Computed values

Crystal	Space group	System	Theory	Remark	Result
MoCu5	P-62m, hexagonal	-	r2SCAN	-	ΔEf 0.24 eV per atom
Cs2K2HgSb2	R-3m, rhombohedral	-	PET-MAD-S 1.6 (machine-learned potential)	-	elastic stiffness c11 16.28 GPa; elastic stiffness c12 7.26 GPa; elastic stiffness c13 6.50 GPa; elastic stiffness c33 26.49 GPa; elastic stiffness c44 0.54 GPa
Ta3Pt2	I4/mmm, tetragonal	-	EAM (force field)	doubtful: it relaxed to a cell whose proportions differ from the given one's by over 8%	bulk modulus K 192 GPa
ZnMoF6	R-3	-	PBEsol	-	ΔEf -2.35 eV per atom
ClF5	Cmc21, orthorhombic	-	OFR2	doubtful	directionally averaged hole effective mass (harmonic mean) 3.910 m_e
V4ZrS10	P-3m1, trigonal	-	LDA	-	density of states within about 0.4 eV of the Fermi energy 0.666 states/eV per atom; degree of spin polarisation around EF 26.01 %; largest atomic spin magnetic moment 0.757 Bohr magnetons
MgSr	Pm-3m, cubic	-	HSE12+SOC	-	bulk modulus K 20 GPa
CrMoB8	Pmn21, orthorhombic	at 8 GPa	SG4	-	density of states within about 0.4 eV of the Fermi energy 0.109 states/eV per atom